Computed values

Q: What does transition-state theory on PBEsol with r2SCAN+rVV10's prefactor give for a single Mo adatom at a close-packed step, with Sn in every second site of its edge, of Mo(110) (remark: the same calculation in r2SCAN+rVV10 missed its lab check on barriers; the adatom is metastable, as it's lower once it enters or rearranges the surface; the added element's arrangement is assumed)?
A: The per-path rate constant for interlayer hopping down the step at 25 °C is 3.1e-26 s⁻¹, the per-path rate constant for interlayer hopping down the step at 100 °C is 1.5e-18 s⁻¹, the per-path rate constant for interlayer hopping down the step at 250 °C is 8.5e-10 s⁻¹ and the per-path rate constant for interlayer hopping down the step at 400 °C is 6.1e-05 s⁻¹.

Q: What does HSE06-D3//r2SCAN+rVV10 give for AlCl3 adsorbed on fluorinated MgO(111), with 13.1 bridging F per nm² (coverage 1.09 per nm², intact) (remark: not checked against measurements)?
A: The E$_{ads}$ (vs. ½ Al$_2$Cl$_6$) is -0.13 eV.

Q: What does B2GP-PLYP-D3(BJ)//ωB97X-D3(BJ) give for gaseous RuMeF (name: fluoro(methyl)ruthenium) (remark: not checked against measurements; spin-contaminated)?
A: The ionisation energy (vertical) is 9.47 eV.

Q: What does harmonic transition-state theory on rev-vdW-DF2 give for CH$_3$CH(ads) → CH$_3$(ads) + CH(ads) on TaSi$_2$(10$\bar{1}$2) with Si termination (remark: this method missed its lab check on barriers)?
A: The log10 of the forward rate coefficient in s⁻¹ at 200 °C is -4.0, the log10 of the forward rate coefficient in s⁻¹ at 300 °C is -1.0, the log10 of the forward rate coefficient in s⁻¹ at 400 °C is 1.2 and the log10 of the reverse rate coefficient in s⁻¹ per surface site at 300 °C, for unit coverages of the reacting species is -5.3.

Task: estimate the r2SCAN-D4/SMD//B3LYP-D4 result for the aqueous cleavage of the Hf-O bond of Hf(OH)3-OSi(OH)3 (a cluster model of a silicate of Hf) by F⁻ (3 further explicit waters, etchant at 1 mol/L, a path on which the metal first binds the new group) (remark: this method missed its lab check; includes the metal's uptake of water; the metal may hold too few waters; forms with a further bridge, which can be much lower, were left out).
Answer: Gibbs free energy of the product complex relative to the separated reactants at 25 °C -54.9 kJ mol⁻¹

Q: What does PBEsol ΔSCF on r2SCAN geometries give for a substitutional arsenic impurity at the silicon site next to an interstitial hydrogen atom in 4H-SiC in P6$_3$mc (4H polytype, charge 0, on the Si site with 4 C at 1.88 to 1.89 Å, atom: As with 1 H at 1.89 Å and 4 C at 1.93 to 1.96 Å, part of the defect) (remark: such values missed their lab check)?
A: The As 3d core-level binding energy shift relative to substitutional As on the Si site in charge state +1 is -0.68 eV.

Task: estimate the transition-state theory on r2SCAN+rVV10 result for one He atom in Nb$_2$O$_5$ in the amorphous state (closest guest–host pair He···O at 2.12 Å, in one cell's bottleneck, bounded by a ring of 7 Nb plus 7 O and centred 1.98 Å from the nearest atom of the glass without the guest) (remark: not checked against measurements; a learned potential made the glass; uncertain by an order of magnitude or more; a real film may be far more permeable).
Answer: log10 of that cell's dilute-gas permeability in mol/(m s Pa) at 25 °C -26.2, log10 of that cell's dilute-gas permeability in mol/(m s Pa) at 200 °C -21.5 and log10 of that cell's dilute-gas permeability in mol/(m s Pa) at 400 °C -19.1

Q: What does r2SCAN+rVV10 give for clean amorphous InGaZnO$_4$ with adsorbed InCl$_3$ (associative (non-dissociative) adsorption at 0.86 nm⁻²) (remark: one small patch, and a learned potential made the glass)?
A: The shortest bond from adsorbate Cl to surface In is 2.63 Å, the shortest bond from adsorbate Cl to surface Zn is 2.28 Å, the shortest bond from adsorbate In to surface O is 2.11 Å and the largest Δr(In–Cl) upon adsorption is 0.266 Å.

Q: What does HSE06 on r2SCAN geometries give for an In atom (neighbours O at 2.05, 2.06, 2.16, 2.25 and 2.42 Å; nearest metal Ga at 3.04 Å; 2.44 Å from the defect) at an O vacancy (charge +1; the missing O was bonded to 3 In; nearest metals In at 2.0 Å, In at 2.0 Å, In at 2.4 Å, Ga at 3.2 Å and In at 3.5 Å) in indium gallium oxide (amorphous, 1 In per 1 Ga) (remark: not checked against measurements; a learned potential made the glass; this method's Ga and In couplings were 30 to 70% too small in two measured radicals; the isotropic part lacks core polarization; this form is never the stable one in HSE06)?
A: The ¹¹⁵In hyperfine tensor average (A$_{xx}$ + A$_{yy}$ + A$_{zz}$)/3 is 223 MHz, the smallest-magnitude principal value of the ¹¹⁵In hyperfine tensor is 216 MHz, the ¹¹⁵In hyperfine coupling tensor principal component (intermediate in magnitude) is 218 MHz and the principal value of A(¹¹⁵In) with the largest magnitude is 234 MHz.

Q: What does r2SCAN-D4//ωB97X-D3(BJ) give for the gas-phase dissociation HfEt(NMe2) → Hf(NMe2) + C2H5 (remark: not checked against measurements; the spin-orbit correction may lower a closed shell slightly too much)?
A: The 0 K bond dissociation energy is 2.69 eV.

Q: What does harmonic transition-state theory on rev-vdW-DF2 give for the reaction cyclo[CH(O)CH2CH2CHCHCH]* + O* → cyclo[CCH(O)CH2CH2CHCH]* + OH* on Ru(10-11) (remark: this method missed its lab check on barriers)?
A: The lg(k$_f$/s⁻¹) at 200 °C, site-normalised, unit coverages is 1.2, the lg(k$_f$/s⁻¹) at 300 °C, site-normalised, unit coverages is 3.3, the lg(k$_f$/s⁻¹) at 400 °C, site-normalised, unit coverages is 4.8 and the log10 of the reverse rate coefficient in s⁻¹ per surface site at 300 °C, for unit coverages of the reacting species is 5.1.

Q: What does r2SCAN+rVV10 give for vacancy-compensated Er-doped Pca2₁ HfO$_2$, Er on 12.5% of cation sites and vacancies on 3.12% of O sites (fully relaxed, one Hf$_{28}$Er$_4$O$_{62}$ special quasirandom structure (SQS), single-domain, x_1 along the long axis and x_3 along P, with P referenced to fluorite) (remark: not checked against measurements)?
A: The piezoelectric coefficient d$_{33}$ is -1.1 pm/V, the piezoelectric coefficient d$_{31}$ is 2.4 pm/V, the piezoelectric coefficient d$_{32}$ is -3.3 pm/V, the piezoelectric coefficient d$_{15}$ is 4.5 pm/V, the piezoelectric coefficient d$_{24}$ is 8.4 pm/V and the piezoelectric strain coefficient d33,f of a laterally clamped film, along c is -1.57 pm/V.

Q: What does LDA give for Ruddlesden-Popper-type Sr$_2$TiO$_4$ ((001) film at -3% biaxial strain, space group Cmce, the ideal Ruddlesden-Popper cell's axes a ≤ b, single domain at 0 K and fixed strain) (remark: the same calculation in r2SCAN+rVV10 missed its lab check)?
A: The secant permittivity along the film normal between ±1 MV/cm is 22.2, the out-of-plane ΔP at 1 MV/cm is 1.88 μC/cm² and the out-of-plane energy storage density at 1 MV/cm is 0.94 J/cm³.

Q: What does r²SCAN give for an O atom (bonded to 3 Ga; 3.40 Å from the defect) at interstitial H (charge -1; as a hydroxyl; nearest metals Ga at 2.6 Å, Ga at 2.6 Å, Ga at 2.7 Å, Ga at 2.8 Å and Ga at 2.8 Å) in indium gallium oxide (amorphous, 1 In per 5 Ga) (remark: such values missed their lab check; a learned potential made the glass; metals trap two of the electrons, and in HSE06 such forms are almost never as stable as charge +1; includes a lasting rearrangement of the glass)?
A: The ¹⁷O quadrupole coupling constant (C_Q) is 4.55 MHz and the electric-field-gradient (EFG) asymmetry η is 0.30.

Q: What does scalar-relativistic PBE0 give for a two-atom system of uncharged Ru and Te in free space (lowest-energy electronic solution found, vs. two non-interacting atoms) (remark: not checked against measurements)?
A: The energy relative to the separated atoms at R = 0.35 Å is 8745.9 eV, the energy relative to the separated atoms at R = 0.4 Å is 6025.5 eV, the energy relative to the separated atoms at R = 0.45 Å is 4348.1 eV, the energy relative to the separated atoms at R = 0.5 Å is 3236.0 eV, the energy relative to the separated atoms at R = 0.6 Å is 1849.4 eV and the energy relative to the separated atoms at R = 0.7 Å is 1063.1 eV.

Q: What does HSE give for an interstitial chlorine atom in B3 AlSb (using elemental reference phases for the atomic chemical potentials) (remark: a lower state may be missing; not checked against measurements)?
A: The defect formation energy at mid-gap is 0.26 eV, the favoured charge state with the Fermi energy at the middle of the band gap is -1 e and the defect formation energy ΔH$_D$,q (q = -1, E$_F$ = E$_V$) is 1.14 eV.

Q: What does PBE0-D3(BJ) on r2SCAN+rVV10 geometries give for the reaction Si-O + HF → Si-F + H-O of one molecule with one Si-O bond in amorphous Hf2Si2O5N2 (at one 1.6 Å bond picked for a low transition state, with the attacked Si bonded to 3 O and 1 N, and the leaving O to 1 Si and 1 Hf at an angle of 137° to the bond) (remark: the same calculation in r2SCAN+rVV10 missed its lab check on reaction energies; a learned potential made the glass; other bonds change too; the search is unsure in glasses with a metal; the attacked bond doesn't fully break)?
A: The energy of the product minus that of the free molecule plus the empty glass is -0.68 eV.

Q: What does LAK + Boltzmann transport with a constant mean free path give for LuZnSn2 in P4/nmm (r2SCAN structure) (remark: the same calculation in r2SCAN missed its lab check)?
A: The 295 K ordinary Hall coeff. (low field, B along a, − for electrons, + for holes) is 3.16 ×10⁻¹⁰ m³/C, the ordinary Hall coefficient R$_0$ in the low-field limit (T = 295 K, H ∥ c, negative for electrons) is 2.08 ×10⁻¹⁰ m³/C and the direction-averaged ordinary low-field Hall coefficient R$_H$ at 295 K (negative for electrons) is 2.80 ×10⁻¹⁰ m³/C.

Q: What does r2SCAN+rVV10 give for Ca-substituted perovskite BaTiO$_3$ (1 Ca on Ba sites per 8 formula units) (R3m structure at its equilibrium lattice parameters) (remark: not checked against measurements; functionals give different space groups)?
A: The O contribution to the valence band maximum is 0.99, the Ti-projected weight of the conduction band edge is 0.89 and the O-projected weight of the conduction band edge is 0.09.

Q: What does r²SCAN give for a substitutional gadolinium impurity at the zirconium site in monoclinic ZrO$_2$ in P2$_1$/c?
A: The Q$_{Bader}$(Gd), q = -1 is 2.19 e.

Q: What does GGA-PBEsol give for one W atom adsorbed on Si(111) with each topmost Si atom capped by a single H (allowing chemical reaction with the surface) (remark: the same calculation in r2SCAN+rVV10 missed its lab check; it reacts with the surface, and a lower structure may well be missing)?
A: The −E$_{ads}$, relative to the free atom (positive for stable adsorption) is 6.10 eV.

Q: What does ωB97M-V//ωB97X-D3(BJ) give for gaseous Mo(O)H2⁻ (anion of: dihydridooxomolybdenum) (remark: a ground state's spin is unsure)?
A: The ground state multiplicity M is 2.

Task: estimate the HSE06 + Boltzmann transport with a constant relaxation time result for Au3Zn in Cmce (r2SCAN structure, axes c < b < a) (remark: the same calculation in r2SCAN missed its lab check on Hall coefficients for a constant mean free path).
Answer: 295 K ordinary Hall coeff. (low field, B along a, − for electrons, + for holes) 0.192 ×10⁻¹⁰ m³/C, ordinary Hall coefficient R$_0$ at 295 K in a weak field parallel to b (negative for electron-like carriers) 4.92 ×10⁻¹⁰ m³/C, ordinary Hall coefficient R$_0$ in the low-field limit (T = 295 K, H ∥ c, negative for electrons) 3.82 ×10⁻¹⁰ m³/C and direction-averaged ordinary low-field Hall coefficient R$_H$ at 295 K (negative for electrons) 2.98 ×10⁻¹⁰ m³/C

Q: What does r2SCAN+rVV10 with PBEsol's Born charges and ε∞ give for rock-salt-structured MgO with Mg-site Be substitution (4 in 16 f.u.) (one quasi-random cell, (111) film clamped to the lattice of NbN, space group P1, pseudocubic axes a ≤ b ≤ c, single domain at 0 K and fixed strain) (remark: this method missed its lab check; the rock-salt cell is probably only metastable; the rock-salt cell is far from its ideal form; for one orientation of the dopants; r2SCAN+rVV10 misses the rise in permittivity seen in real (Be,Mg)O films)?
A: The average total (electronic + ionic) dielectric constant is 10.8, the static relative permittivity along the film normal is 11.3, the ε$_s$ along a is 6.22, the static permittivity ε$_b$ is 8.20 and the c-axis static κ is 18.0.